Calculated properties

hexagonal Mg$_4$IrPdIn$_2$ (P$\bar{6}$m2, No. 187) by MACE-MPA-0 (machine-learned potential) -> cell volume per atom 20.1 A^3/atom
tetragonal CuAgB$_2$S$_4$ (I$\bar{4}$, No. 82) by PET-MAD-S 1.6 (machine-learned potential) -> cell volume per atom 15.2 A^3/atom
orthorhombic La$_2$Cd$_2$Ge (Cmcm, No. 63), uniaxial strain ∥ [100]: +1.5% by MACE-MPA-0 (machine-learned potential) -> cell volume per atom 28.7 A^3/atom
orthorhombic In$_3$PAs$_2$ (Immm, No. 71) by PBEsol -> cell volume per atom 21.9 A^3/atom